## FeNiAs [P-62m, #189], magnetic ordering: UUD
TM results
total magnetic moment per atom: 0.3 μB/atom

## Ti2CrIr2CuGa2 [P-4m2, #115], uniaxially strained by +1.5% along [100]
r2SCAN results
total magnetic moment per atom: 0.2 μB/atom

## AlB2-type CrB2
LAK results
total magnetic moment per atom: 0.7 μB/atom

## C14H8Fe2N6O4S4 [P-1, #2], under 6 GPa pressure
LDA+U results
total magnetic moment per atom: 0.1 μB/atom

## MnSeO4 [Cmcm, #63], under biaxial strain of -1.5% in the (001) plane
PBEsol results
total magnetic moment per atom: 0.8 μB/atom

## Mn4HgS4Te [Cm, #8]
PBEsol results
total magnetic moment per atom: 1.9 μB/atom

## NpCuSbO [P4/nmm]
HSE06 results
total magnetic moment per atom: 0.9 μB/atom

## Rb2KRuF6 [Fm-3m, #225]
r2SCAN+SOC results
total magnetic moment per atom: 0.1 μB/atom

## Ba2PtNiO6 [Fm-3m]
PBEsol results
total magnetic moment per atom: 0.2 μB/atom

## Co5Pd3 [R3m, #160], FM state
LDA results
total magnetic moment per atom: 1.2 μB/atom

## Mn7Pd9 [I4/mmm, #139], under 6 GPa pressure
r2SCAN results
remark: not the ground state
total magnetic moment per atom: 2.0 μB/atom

## Ru2Co5Ni3 [P3m1, #156]
BEEF-vdW results
total magnetic moment per atom: 0.9 μB/atom

## PdCo6Sn4 [P3m1]
PBEsol results
total magnetic moment per atom: 0.5 μB/atom

## Fe6PtPd [Cm, #8]
PBEsol results
total magnetic moment per atom: 2.1 μB/atom

## CaCoNiGe2 [I-4m2, #119], under biaxial strain of -3% in the (001) plane
HSEsol results
total magnetic moment per atom: 0.2 μB/atom

## FePd5 [P4/mmm]
AM05 results
total magnetic moment per atom: 0.7 μB/atom